Computed values

When a (010) slab of ordered Ta0.5Nb0.5As0.5P0.5 (Imm2) (d_slab = 5.1 Å) is calculated with DFT-PBE, the average nearest-neighbor distance is 2.520 Å, the extent of the slab's atomic coordinates along the surface normal is 3.416 Å and the minimum interatomic distance is 2.463 Å. We ran DFT-PBEsol on the (001) surface of Ru (Fm-3m) (20.7 Å film) and found that its workfunction is 5.01 eV. When Ru (P63/mmc) is measured, the work function is 5.52 eV ((001) face). We ran DFT-PBEsol on a Zn_In center in Sc6CdIn (P-6m2) (sublattice concentration 1/6) and found that its a-axis lattice constant is 6.315 Å, its lattice constant c is 5.108 Å, its mean distance between the dopant and its 12 nearest neighbours is 3.096 Å and its change in average atomic volume is -0.694 %. We ran DFT-PBEsol on a (110) slab of SrZn2Ag (P4/mmm) (d_slab = 7.3 Å) and found that its mean density of states in a window of roughly ±0.2 eV centred on E_F is 0.567 states/eV per atom. When ordered MgGe0.5Sn0.5N2 (Pc) is calculated with DFT-PBE, the ρ is 4.664 g/cm3, the average nearest-neighbor distance is 1.983 Å, the a-axis lattice constant is 5.383 Å, the b-axis length is 6.819 Å, the lattice constant c is 5.743 Å and the ∠(a, c) of the conventional cell is 90.02 °. We ran DFT-PBEsol on a Sb_Nb center (site 2 of 2) in ordered Ta0.25Nb0.75C (P-6m2) (sublattice concentration 1/12) (remark: doubtful) and found that its energy of substitution is 5.31 eV. We ran hybrid DFT (HSE06) on a (110) slab of thorite (ThSiO4) (d_slab = 10.1 Å) and found that its calculated E_g^dir is 5.811 eV. When ordered Al0.25In0.75As0.25Sb0.75 (R3m) is calculated with PET-OMAD-S+D3(BJ) (machine-learned potential), the VRH shear modulus G is 21.77 GPa, the modulus of elasticity (Hill average) is 57.29 GPa, the ω_max(Γ) of the simulation cell is 319.0 1/cm and the excess enthalpy over a mechanical mixture of P-43m Al4AsSb3 and P-43m In4AsSb3 is 4.283 meV/atom. When a (100)-oriented slab of RuNi (~8 Å slab cut parallel to {111} of the cubic parent structure, with Co occupying the outermost Ni sites) is calculated with DFT (LDA), the calculated band gap is 0.00 eV. When a Bi_Pb center in B1 PbSe (12.5% Bi-doped) is calculated with hybrid DFT (HSE06) (remark: doubtful), the net spin magnetization integrated over the cell is 0.000 μ_B and the maximum atom-resolved spin moment is 0.000 μ_B. We ran PET-OMat-S (machine-learned potential) on rock-salt YP and found that its bulk modulus K is 82 GPa. We ran hybrid DFT (HSE06) on a two-dimensional structure of ordered BiSbSeS0.5Te1.5 and found that its calculated band gap is 1.02 eV.